crystal	method	remark	dielectric layer mass density [g/cm^3]	gate dielectric optical permittivity ε_opt
amorphous BaO on GaN	r2SCAN meta-GGA	a learned potential made the glass	5.06	3.62
GaN–a-HfMgO3 interface	r2SCAN meta-GGA	a learned potential made the glass	6.86	3.62
GaN–a-Si0.8Sr0.2O1.8 interface	r2SCAN meta-GGA	a learned potential made the glass	2.60	2.25
4H-SiC–a-Al0.7Y0.3O0.91N0.39 interface	r2SCAN meta-GGA	a learned potential made the glass	3.73	3.60